Simulation summary

[MACE-MPA-0 (machine-learned potential)] NiCo5Ir4 in P-6m2: B_0 = 264 GPa
[DFT (LDA)] Fe2LiB2 in I4/mmm: magnetic moment = 0.00 μ_B/atom
[SCAN] Ba3Sb2P in P-62m: harmonic mean of the directional hole effective masses = 0.641 m₀
[DFT-PBEsol] BeCu2SnSe4 in Fmm2 (remark: doubtful: it relaxed to a cell whose proportions differ from the given one's by over 8%): V/N = 21.1 Å3/atom
[DFT-PBEsol] Al2MnGe in Cmcm, +3% biaxial strain in the (010) plane: electronic DOS in a window of about ±0.2 eV centered on the Fermi energy = 0.463 states/eV per atom, maximum spin magnetic moment on a single atom = 0.000 Bohr magnetons, energy difference ΔE with respect to the unstrained lattice = 2.600 meV atom⁻¹, half-trace of the in-plane stress tensor (compression negative) = 0.447 GPa
[hybrid DFT (HSE06)] SrO in Pm-3m, at 5 GPa: effective mass of electrons = 0.48 m₀; vs lab value: SrO (Fm-3m) at ambient pressure: electron mass 0.77 m_e (polaron, Hall mobility)
[r2SCAN+D3(BJ)] Ta2WS4Se2 in P3m1: ρ = 7.536 g cm⁻³, mean nearest-neighbour (NN) spacing = 2.487 Å, unit-cell parameter a = 3.314 Å, c lattice constant = 19.27 Å, average distance from the Ta site to its 6 nearest neighbors = 2.465 Å
[hybrid DFT (HSE06)] Al12Pt3Co in P4/mmm, -0.75% biaxial strain in the (001) plane: electronic DOS in a window of about ±0.4 eV centered on the Fermi energy = 0.301 states/eV per atom
[DFT-PBEsol] Fe5Co2 in C2/m, +3% uniaxial strain along [010], other dimensions held (remark: doubtful): energy difference ΔE with respect to the unstrained lattice = 8.413 meV atom⁻¹
[DFT (r2SCAN)] scheelite-type MoBaO4 in I41/a, +3% uniaxial strain along [100] (remark: doubtful): effective mass of electrons = 2.44 m₀
[DFT (r2SCAN)] Ga4Ni2CoCa in R-3m: electronic DOS in a window of about ±0.2 eV centered on the Fermi energy = 0.507 states/eV per atom
[DFT-PBEsol] ordered RbO2I0.25Cl0.75 in Imm2, +1% uniaxial strain along [010]: harmonic mean of the directional hole effective masses = 1.709 m₀, energy difference ΔE with respect to the unstrained lattice = 0.076 meV atom⁻¹, uniaxial normal stress (compression negative) = 0.258 GPa
[r2SCAN+D4] CO2-III in Cmce, at 1 GPa: effective mass of electrons = 0.72 m₀
[DD-PBE0+SOC] C4H6I2N2Zn in Cmcm: calculated bandgap energy = 6.48 eV
[hybrid DFT (HSE06)] CsGeBiCl6 in P312: ΔE_f = -1.23 eV/atom
[MACE-MPA-0+D3(BJ) (machine-learned potential)] SiIBr2 in C2/m (remark: without LO-TO splitting): top zone-centre optical mode = 544 cm^-1
[DFT (r2SCAN)] HgCo5 in Cmmm: B_0 = 163 GPa
[PET-MAD-S 1.6 (machine-learned potential)] Hg2Zn3STe4 in R3m: c44 = 17.46 GPa, polycrystalline Poisson's ratio ν (Hill average) = 0.325, longitudinal sound velocity v_l (polycrystalline) = 3.298 km s⁻¹, v_t (polycrystal) = 1.681 km s⁻¹, Debye temperature from elastic constants = 181.9 K
[PBEsol+SOC] B2 CoSi, +1% uniaxial strain along [111], other dimensions held: electronic DOS in a window of about ±0.2 eV centered on the Fermi energy = 0.902 states/eV per atom, maximum spin magnetic moment on a single atom = 0.486 Bohr magnetons, largest orbital moment magnitude on any atom = 0.012 Bohr magnetons
[DFT (r2SCAN)] GaMg2O4 in I4/mmm: electronic DOS in a window of about ±0.2 eV centered on the Fermi energy = 0.674 states/eV per atom
[DFT (r2SCAN)] MoCs2I6 in P-3m1: magnetic moment = 0.22 μ_B/atom
[DFT-PBEsol] AuIrBa2 in R3m: V/N = 37.1 Å3/atom
[DFT-PBEsol] Co2BaSi in P63/mmc: v_t (polycrystal) = 2.287 km s⁻¹, Debye temperature from elastic constants = 282.0 K
[DFT-PBEsol] PtNiRu4Ta2 in P4/mmm: ΔE_f = -0.35 eV/atom